At the DFT-r2SCAN level, Tm2Te4SO14 [P-1] shows a mean Bader charge on thulium atoms of 2.31 e, a mean Bader charge on tellurium atoms of 2.43 e, a mean Bader charge on sulfur atoms of 4.09 e and a mean Bader charge on oxygen atoms of -1.32 e.

At the r2SCAN+rVV10 level, cesium astatide [Pm-3m] shows a mean Bader charge on cesium atoms of 0.79 e and a mean Bader charge on astatine atoms of -0.79 e.

According to DFT-r2SCAN, Gd2Pt3InGa4 intermetallic [Cmc21] has a mean Bader charge on gadolinium atoms of 1.61 e, a mean Bader charge on platinum atoms of -1.56 e, a mean Bader charge on indium atoms of 0.57 e and a mean Bader charge on gallium atoms of 0.22 e.

According to DFT-r2SCAN, Y6Ge3Se2S [C2/m] has a mean Bader charge on yttrium atoms of 1.77 e, a mean Bader charge on germanium atoms of -2.05 e, a mean Bader charge on selenium atoms of -1.47 e and a mean Bader charge on sulfur atoms of -1.53 e.

According to DFT-r2SCAN, Hf3Pt12Ga intermetallic [P4/mmm] has a mean Bader charge on hafnium atoms of 2.00 e, a mean Bader charge on platinum atoms of -0.58 e and a mean Bader charge on gallium atoms of 0.94 e.

According to DFT-r2SCAN, the calcium nickel germanide CaNiGe [P21/c] has a mean Bader charge on calcium atoms of 1.38 e, a mean Bader charge on nickel atoms of -0.62 e and a mean Bader charge on germanium atoms of -0.76 e.

At the DFT-r2SCAN level, the lanthanum palladium arsenide LaPdAs2 [Cmcm] shows a mean Bader charge on lanthanum atoms of 1.65 e, a mean Bader charge on palladium atoms of -0.44 e and a mean Bader charge on arsenic atoms of -0.61 e.

At the DFT-r2SCAN level, the rhodium iridium sulfide Rh5IrS8 [F-43m] shows a mean Bader charge on rhodium atoms of 0.53 e, a mean Bader charge on iridium atoms of 0.38 e and a mean Bader charge on sulfur atoms of -0.38 e.

At the r2SCAN+rVV10 level, C6H14Cl6N2Pt [R-3m] shows a mean Bader charge on nitrogen atoms of -1.07 e, a mean Bader charge on hydrogen atoms of 0.16 e, a mean Bader charge on platinum atoms of 1.08 e, a mean Bader charge on carbon atoms of 0.26 e and a mean Bader charge on chlorine atoms of -0.46 e.

According to DFT-r2SCAN, the sodium lithium technetium oxide Na2Li2TcO4 [C2/m] has a mean Bader charge on sodium atoms of 0.86 e, a mean Bader charge on lithium atoms of 0.88 e, a mean Bader charge on technetium atoms of 2.00 e and a mean Bader charge on oxygen atoms of -1.37 e.

At the DFT-r2SCAN level, rubidium hexafluorobromate [R-3] shows a mean Bader charge on rubidium atoms of 0.94 e, a mean Bader charge on bromine atoms of 2.42 e and a mean Bader charge on fluorine atoms of -0.56 e.

According to DFT-r2SCAN, the sodium beryllium gallium fluoride NaBe2GaF8 [C2/m] has a mean Bader charge on sodium atoms of 0.93 e, a mean Bader charge on beryllium atoms of 1.79 e, a mean Bader charge on gallium atoms of 2.24 e and a mean Bader charge on fluorine atoms of -0.84 e.